Q: What does r2SCAN with half a core hole give for an O atom (neighbours Ga at 1.82 Å (which has 4 O), Ga at 1.86 Å (5 O), Zn at 2.07 Å (5 O)) in a-InGaZnO₄ at a low density of 5.53 g/cm³ (quenched structure 2, no defects, broadening of 1 eV, energy axis shifted so the ZnO peak matches experiment) (remark: not checked against measurements; a learned potential made the glass)?
A: The peak absorption cross section at the oxygen K edge (1st peak out of 2) is 1.17 Mb and the oxygen K-edge photoabsorption cross section at peak 2 of 2 is 0.61 Mb.